DFT results

formula, symmetry, system, theory, mean surface energy γ [J m⁻²], isotropic part of the mean tensile surface stress [N/m]
Au2ZrAl, Fm-3m, "(111) surface, ending in Al over Au and, on the other side, ending in Au over Zr", DFT (r2SCAN), 1.25, 2.7
Sc5Rh2In4, #55, "(010)-oriented surface, Sc-terminated, with In beneath and, on the other side, In-terminated, with Sc beneath", DFT (r2SCAN), 1.36, 0.9
Ba2Pd4In3Sn, #115, "(101)-oriented surface, Ba-terminated, with PdSn beneath and, on the other side, Ba-terminated, with PdIn beneath", DFT (r2SCAN), 0.85, 0.8
TiAl3-type VPt3, -, "(101)-oriented surface, terminated by a half-occupied layer of Pt, with Pt and Pt beneath and, on the other side, terminated by a half-occupied layer of Pt, with V beneath", DFT (r2SCAN), 2.48, 2.2
Sr3YMg4, P4/mmm, "(101) surface, ending in Mg over Sr and Mg and, on the other side, ending in Sr over Mg and Y", DFT (r2SCAN), 0.71, 0.5
AgCuIn2Te4, #82, "(001)-oriented surface, terminated by a half-occupied layer of Te, with CuIn beneath and, on the other side, terminated by a half-occupied layer of Te, with AgIn beneath", r2SCAN+rVV10, 0.59, 0.6
Hf2SnC MAX phase, -, "(0001)-oriented surface, Sn-terminated, with Hf beneath and, on the other side, Hf-terminated, with C beneath", DFT (r2SCAN), 1.91, 2.4
EuPt2, #227, "(111)-oriented surface, Pt-terminated, with Eu beneath and, on the other side, Eu-terminated, with 3 Pt beneath", DFT (r2SCAN), 1.43, 2.5